First-principles data

formula	symmetry	method	result
Zr4PdCuGe4P2S2	P-4m2	r²SCAN	shear modulus of elasticity 69 GPa; tensile modulus 176 GPa
ScTaO4	P21/c	r²SCAN+rVV10	me* 0.73 m_e